Computed values

[HSE06] Ca2Ir5B4 [Fmmm], neutral vacant iridium site (Va_Ir) (site 3 of 3), 44-atom supercell, referenced to the pure elements (remark: doubtful: it includes the strain energy of another functional's geometry): E_form = 3.71 eV
[HSE06] Zr2BiAs [P63/mmc], bismuth-site indium (In_Bi), site fraction 1/8: substitution energy E_sub = 1.32 eV
[WC] LaNiSb (11-20) surface [P63/mmc], 4.4 Å thick: ionisation energy = 3.58 eV
[r²SCAN+D3(BJ)] Ta2W3S5Se5 [Cm]: a = 12.77 Å, lattice constant b = 3.297 Å, lattice parameter c = 14.85 Å
[r²SCAN] Ti2CrIr2CoGa2 [P-4m2], chromium-site vanadium, site fraction 1/4: substitution energy E_sub = -0.84 eV
[HSE06] HfTa2MoC3 [R3m] (remark: doubtful: it includes the strain energy of another functional's geometry): formation energy = -0.59 eV atom⁻¹
[r²SCAN] ordered Ga0.5Al1.5NAs [P3m1], neutral vacant nitrogen site (Va_N) (next to 4 Al), 32-atom supercell: avg. 1NN radial relaxation around the defect (+ outward, − inward) = -0.023 Å, largest displacement of a host atom = 0.569 Å
[r²SCAN] NbAu2 [P6/mmm], gold-site zinc (Zn_Au), site fraction 1/18: a = 4.648 Å, lattice parameter c = 2.742 Å, avg. dopant–NN distance (11 neighbors) = 2.849 Å, lattice volume change on a per-atom basis = -0.631 %
[HSE12s] Ba2AgZn3Sn4 [P-4m2], neutral barium interstitial (Ba_i), 30-atom supercell: electronic density of states near the Fermi level (within about 0.4 eV) = 0.267 states/eV per atom
[WC] Ti5In2 [C2/m], neutral vacant titanium site (Va_Ti) (site 2 of 3), supercell of 28 atoms, under titanium-rich conditions (remark: doubtful: it includes the strain energy of another functional's geometry): E_form = 2.12 eV
[r²SCAN] WIrRh2 [Amm2], neutral Ir-on-W antisite (site 2 of 2), 32-atom cell: avg. 1NN radial relaxation around the defect (+ outward, − inward) = 0.007 Å, largest displacement of a host atom = 0.025 Å
[r²SCAN] ZrNbRh6 [P63/mmc], neutral vacant niobium site (Va_Nb), 48-atom supercell: avg. 1NN radial relaxation around the defect (+ outward, − inward) = -0.025 Å, largest displacement of a host atom = 0.066 Å
[r²SCAN+SOC] PbCd2SeTe2 (0 1 0) surface [Cm], 9.0 Å thick (remark: doubtful: it includes the strain energy of another functional's geometry): E_surf = 0.23 J/m^2
[r²SCAN] Zr2AuC [P63/mmc], B substituting for C, 1 in 8: a = 3.366 Å, lattice parameter c = 13.95 Å, avg. dopant–NN distance (6 neighbors) = 2.370 Å, lattice volume change on a per-atom basis = 0.636 %
[LDA] TaPt2Si3, slab model of the (010) surface, ~9 Å thick, indexed on the ordered crystal's axes: electronic density of states near the Fermi level (within about 0.2 eV) = 0.423 states/eV per atom
[PBEsol] Pt4CoNi3Ga4 [P-1]: electronic density of states near the Fermi level (within about 0.4 eV) = 0.607 states/eV per atom, spin polarisation in the vicinity of the Fermi level = -28.04 %, maximum phonon frequency at Γ (simulation cell) = 242.3 cm⁻¹, maximum local spin moment = 1.281 μ_B, mixing energy relative to PtNiGa and PtCoGa in the C2/m structure = 5.455 meV per atom
[r²SCAN] La2CoCuO6 (11-20) surface [R-3], 10.9 Å thick (remark: doubtful): average nearest-neighbor distance ⟨d_NN⟩ = 1.971 Å, slab thickness between the outermost nuclei = 10.29 Å, min. internuclear distance = 1.727 Å
[TM] trititanium aluminide (1 0 0) surface [Pmmn], 9.2 Å thick (remark: doubtful: it includes the strain energy of another functional's geometry): E_surf = 2.29 J/m^2
[HSE06] Cs3PtH5 [P4/mbm], platinum-site lithium (Li_Pt), site fraction 1/4: theoretical maximum bandgap in the neighbourhood of the Fermi energy = 2.001 eV, theoretical gap between the highest occupied and lowest unoccupied levels = 1.035 eV, net μ_spin per cell = 1 μ_B, maximum local spin moment = 0.107 μ_B
[PBEsol] Al6AsSb5 [C2]: lowest optical phonon frequency at Γ (imaginary shown as negative) = 61.99 cm⁻¹
[HSE06] Co3Cu (1 1 0) surface [P4/mmm], 8.7 Å thick (remark: doubtful: the cells may be in different spin or electronic states, so their differences needn't come from the stated change): magnetization M = 1.45 μB/atom
[mBEEF] VPt3S2Se6, sheet: ionisation energy = 5.70 eV
[HSE06+D3] ordered SnS0.4Se1.6 [C2/m]: theoretical smallest direct gap = 1.616 eV
[PBEsol] MgMn2O8, sheet: ionisation energy = 8.39 eV